{"formula": "Ge dangling bond (backed by two Si and one Ge) with P in place of the Ge near the interface of SiO2 on relaxed Si0.5Ge0.5(001)", "case": "in the Si0.5Ge0.5, 0.9 Å away from interface 1", "xc": "r²SCAN", "remark": "one site in one model; not checked against measurements", "passivation reaction energy (negative if exothermic) exchanging atoms with black P and Ge (Fermi level at mid-gap of Si0.5Ge0.5) [eV]": -0.91}